Crystal	Symmetry	Theory	Result
rhombohedral rubidium zirconium phosphate	R$\bar{3}$c, #167	DFT-r2SCAN	mean net atomic charge of Rb from Bader analysis 0.91 e; mean net atomic charge of Zr from Bader analysis 2.83 e; mean net atomic charge of P from Bader analysis 3.91 e; mean net atomic charge of O from Bader analysis -1.52 e
RhGeTe3	R-3	r²SCAN+rVV10	mean net atomic charge of Rh from Bader analysis -0.13 e; mean net atomic charge of Ge from Bader analysis 0.21 e; mean net atomic charge of Te from Bader analysis -0.03 e
LiScPu₂S₄	P2/m	DFT-r2SCAN	mean net atomic charge of Li from Bader analysis 0.91 e; mean net atomic charge of Sc from Bader analysis 1.77 e; mean net atomic charge of Pu from Bader analysis 1.52 e; mean net atomic charge of S from Bader analysis -1.43 e
tetragonal Ta$_3$Mo$_2$Pt	P4/mmm, #123	DFT-r2SCAN	mean net atomic charge of Ta from Bader analysis 0.87 e; mean net atomic charge of Mo from Bader analysis -0.54 e; mean net atomic charge of Pt from Bader analysis -1.53 e
tetragonal MgZr$_3$Ti$_2$	P4/mmm, #123	DFT-r2SCAN	mean net atomic charge of Mg from Bader analysis 0.96 e; mean net atomic charge of Zr from Bader analysis -0.48 e; mean net atomic charge of Ti from Bader analysis 0.23 e
monoclinic Rb$_2$Tl$_2$Te$_2$S	C2/m, #12	r²SCAN+rVV10	mean net atomic charge of Rb from Bader analysis 0.81 e; mean net atomic charge of Tl from Bader analysis 0.44 e; mean net atomic charge of Te from Bader analysis -0.77 e; mean net atomic charge of S from Bader analysis -0.97 e
rhombohedral K$_2$LiAlH$_6$	R$\bar{3}$m, #166	DFT-r2SCAN	mean net atomic charge of K from Bader analysis 0.80 e; mean net atomic charge of Li from Bader analysis 0.88 e; mean net atomic charge of Al from Bader analysis 2.34 e; mean net atomic charge of H from Bader analysis -0.80 e
monoclinic TaPdAu$_4$	C2/m, #12	DFT-r2SCAN	mean net atomic charge of Ta from Bader analysis 1.67 e; mean net atomic charge of Pd from Bader analysis -0.08 e; mean net atomic charge of Au from Bader analysis -0.40 e
orthorhombic Re$_2$P	Pnma, #62	DFT-r2SCAN	mean net atomic charge of Re from Bader analysis 0.20 e; mean net atomic charge of P from Bader analysis -0.39 e
triclinic CsLaTe$_3$O$_8$	P$\bar{1}$, #2	DFT-r2SCAN	mean net atomic charge of Cs from Bader analysis 0.90 e; mean net atomic charge of La from Bader analysis 2.27 e; mean net atomic charge of Te from Bader analysis 2.34 e; mean net atomic charge of O from Bader analysis -1.27 e
LaAgAuAl2	I-4m2	DFT-r2SCAN	mean net atomic charge of La from Bader analysis 1.56 e; mean net atomic charge of Ag from Bader analysis -1.19 e; mean net atomic charge of Au from Bader analysis -1.99 e; mean net atomic charge of Al from Bader analysis 0.82 e
tetragonal TiVCr	I4mm, #107	DFT-r2SCAN	mean net atomic charge of Ti from Bader analysis 0.84 e; mean net atomic charge of V from Bader analysis -0.03 e; mean net atomic charge of Cr from Bader analysis -0.81 e